First-principles data

According to DFT-r2SCAN, Cs2Cu3SnF12 (space group P2_1/c) has an unsigned on-site spin magnetic moment (Cu, w/ SOC) of 0.75 Bohr magnetons. At the DFT-r2SCAN level, gold-197 Mössbauer spectra of HfCo4Au (space group F-43m) shows a nuclear quadrupole splitting of Au of 0.00 mm/s. According to DFT-HSE06, Mn2GaSe4 (space group Fd-3m) has a calculated E_g of 0.00 eV. At the DFT-r2SCAN level, ScHf3C2Se2 (space group P3m1) shows a cell volume per atom of 15.9 Å³/atom.